Calculated properties

HfO2 on Si(001), Si atom (bonded to 1 O at 1.77 Å, 2 Si at 2.42 to 2.43 Å and 1 Hf at 3.08 Å; 1.3 Å from the defect's centre; 0.1 Å into the Si from the interface) at an O vacancy (charge 0; 1.0 Å into the amorphous HfO2 from the interface) in a stack by HSE (remark: one small model of the interface) => IAO-derived net atomic charge q(Si) in the ground state 0.16 e
SiO₂/Si₀.₇₅Ge₀.₂₅(001) system with the in-plane lattice parameter fixed to that of Si, Si atom (bonded to 1 H at 1.57 Å and 3 Si at 2.33 to 2.34 Å; bonded to the added H; 8.7 Å into the Si0.75Ge0.25 from the other interface) at interstitial H (charge +1; 8.1 Å into the Si0.75Ge0.25 from the interface) in a stack by HSE (remark: one small model of the interface; the alloy is an ordered stand-in) => IAO-derived net atomic charge q(Si) in the ground state 0.20 e
Al₂O₃/cation-terminated In₀.₅Ga₀.₅As(001), added Si atom (bonded to 1 O at 1.57 Å and 2 As at 2.29 to 2.41 Å; 0.9 Å into the In0.5Ga0.5As from the interface) at a Ga dangling bond (backed by two As and one O) with Si in place of the Ga (charge +2; 0.9 Å into the In0.5Ga0.5As from the interface) in a stack by HSE (remark: one small model of the interface; the alloy is an ordered stand-in; includes a wider rearrangement of the stack; the defect has rebonded away from its first site) => IAO-derived net atomic charge q(Si) in the ground state 0.97 e
SiO2 on Si3N4, Si atom (bonded to 4 O at 1.66 to 1.79 Å and 1 N at 1.71 Å; bonded to the added O; 0.2 Å into the amorphous SiO2 from the interface) at interstitial O (charge -2; 0.8 Å into the amorphous SiO2 from the interface) in a stack by HSE (remark: one small model of the interface; atoms move off their sites) => IAO-derived net atomic charge q(Si) in the ground state 1.68 e
Al₂O₃/Si(001) interface, Si atom (bonded to 2 O at 1.70 to 1.72 Å and 2 Si at 2.34 to 2.36 Å; 4.4 Å from the defect's centre; 0.6 Å into the Si from the interface) at interstitial H (charge +1; 1.5 Å into the amorphous Al2O3 from the interface) in a stack by HSE (remark: one small model of the interface) => IAO-derived net atomic charge q(Si) in the ground state 0.94 e
SiO2 on GaN(1-100), Si atom (bonded to 3 O at 1.61 to 1.66 Å and 1 Ga at 2.52 Å; 2.1 Å from the defect's centre; 1.1 Å into the amorphous SiO2 from the interface) at an N vacancy (charge -1; 0.6 Å into the GaN from the interface) in a stack by HSE (remark: one small model of the interface) => IAO-derived net atomic charge q(Si) in the ground state 1.43 e
SiO₂/4H-SiC stack with (0001) and (000-1) interfaces (model 3), Si atom (bonded to 2 O at 1.64 to 1.67 Å, 1 C at 1.94 Å and 1 Si at 2.50 Å; 1.4 Å from the defect's centre; 1.3 Å into the amorphous SiO2 from the interface at the C face (000-1) of 4H-SiC) at an O vacancy (charge 0; 1.7 Å into the amorphous SiO2 from the interface at the C face (000-1) of 4H-SiC) in a stack by HSE (remark: one small model of the interface) => IAO-derived net atomic charge q(Si) in the ground state 1.21 e
Si3N4 on Si(001), Si atom (bonded to 3 N at 1.64 to 1.69 Å; 2.8 Å from the defect's centre; 3.6 Å into the amorphous Si3N4 from the interface) at an N vacancy (charge +1; 3.2 Å into the amorphous Si3N4 from the interface) in a stack by HSE (remark: one small model of the interface) => IAO-derived net atomic charge q(Si) in the ground state 1.53 e